Computed values

We ran r²SCAN on the (20-1) surface plane of monoclinic Mn3Au11 (C2/m) (half a layer of Au termination above half a layer of Au, half a layer of Au, Au, Au and Mn) and found that its change in distance of the outermost Au atoms from the slab midplane on relaxation is -0.21 Å. We ran r2SCAN+U+rVV10 on the (001) surface of Rb2CoCl4 (Pnma) (ending in Rb over 2 Cl, pattern: 1 of 2 that end so) and found that its change in distance of the outermost Rb atoms from the slab midplane on relaxation is -0.08 Å. When the (110) surface of PbLa3I3 (I4132) (ending in half a plane of La2I4 over PbLa3I3) is calculated with r2SCAN+rVV10, the change in distance of the outermost La atoms from the slab midplane on relaxation is -0.38 Å and the change in distance of the outermost I atoms from the slab midplane on relaxation is -0.02 Å. When the (103) surface of BaAl2Si2 (I4/mmm) (ending in Al over Si) is calculated with r²SCAN, the change in distance of the outermost Al atoms from the slab midplane on relaxation is -0.10 Å. We ran r2SCAN+rVV10 on the (110) surface plane of monoclinic Eu3Al2As4 (C2/c) (AlAs termination above Eu) and found that its change in distance of the outermost Al atoms from the slab midplane on relaxation is -0.44 Å and its change in distance of the outermost As atoms from the slab midplane on relaxation is 0.19 Å. When the (201) surface of SiN2 (Pa-3) (ending in N over N and 2 Si) is calculated with r²SCAN, the change in distance of the outermost N atoms from the slab midplane on relaxation is -0.01 Å. We ran r²SCAN on the (10-10) surface plane of trigonal SnB2O3F2 (P31m) (half a layer of SnO termination above BF) and found that its change in distance of the outermost Sn atoms from the slab midplane on relaxation is -0.28 Å and its change in distance of the outermost O atoms from the slab midplane on relaxation is -0.77 Å. We ran r²SCAN on the (010) surface plane of monoclinic Sc5SiS5 (C2/m) (Sc5SiS5 termination above Sc5SiS5) and found that its change in distance of the outermost Sc atoms from the slab midplane on relaxation is -0.14 Å and its change in distance of the outermost Si atoms from the slab midplane on relaxation is 0.20 Å. When the (10-10) surface of Rh6Sn4B (P63/mmc) (ending in Rh2Sn3 over 4 Rh) is calculated with r²SCAN, the change in distance of the outermost Sn atoms from the slab midplane on relaxation is -0.11 Å and the change in distance of the outermost Rh atoms from the slab midplane on relaxation is -0.03 Å. When the (010) surface of P2S7 (P21/c) (ending in S over S, S, S and S) is calculated with r2SCAN+rVV10, the change in distance of the outermost S atoms from the slab midplane on relaxation is 0.01 Å. When the (100) surface plane of tetragonal TbRhIn5 (P4/mmm) (half a layer of In termination above TbRhIn2) is calculated with r²SCAN, the change in distance of the outermost In atoms from the slab midplane on relaxation is 0.00 Å. When the (10-14) surface plane of rhombohedral BaNi2Ga (R-3m) (Ni termination above BaGa) is calculated with r²SCAN, the change in distance of the outermost Ni atoms from the slab midplane on relaxation is -0.47 Å.